Compound	Space group	Method	Total energy with respect to the anatase phase [meV per atom]
brookite TiO2	Pbca	GFN1-xTB (tight binding)	-72.96